First-principles data

compound & symmetry & theory & remark & mixing enthalpy with respect to Immm ScIn2N3 and Immm YIn2N3 [meV/atom] \\
\hline
YScIn4N6 & C2/m & HSE06 & doubtful: it includes the strain energy of another functional's geometry & 2.976 \\